{"formula": "PdAu₁₂In₆", "sg": "R-3", "xc": "PBEsol", "calculated band gap [eV]": 0.00}
{"formula": "(0001) PdCu₃Ga₃ surface", "sg": "P6₃/m", "case": "10.4 Å thick", "xc": "r²SCAN", "work function [eV]": 4.71}
{"formula": "BaGaP₂O₈", "sg": "C2/m", "case": "neutral P self-interstitial, 36-atom host supercell, chemical potentials taken from the elemental phases", "xc": "PBEsol", "formation energy [eV]": -4.53}
{"formula": "(1 1 0) CsCl-type ScZn surface", "case": "11.7 Å thick", "xc": "PBEsol", "surface energy [J/m²]": 1.45}
{"formula": "Y3Ru2In", "sg": "P4/mmm", "case": "(110) surface, 9.7 Å film", "xc": "PBEsol", "density of states within about 0.2 eV of the Fermi level [states/eV per atom]": 0.799}
{"formula": "(1 1 0) V₂NbTa₂C₅ surface", "sg": "I4/mmm", "case": "6.5 Å thick", "xc": "PBEsol", "surface energy [J/m²]": 1.59}
{"formula": "CsMg3CdAs3", "sg": "Pmm2", "case": "neutral As-on-Mg antisite (site 1 of 3), 32-atom cell", "xc": "r²SCAN", "net spin moment of the cell [μB]": 1, "largest spin moment on one atom [μB]": 0.275}
{"formula": "Hf2GaAl3", "sg": "R-3m", "case": "neutral Al-on-Ga antisite, 24-atom cell", "xc": "TM", "density of states within about 0.4 eV of the Fermi level [states/eV per atom]": 0.370}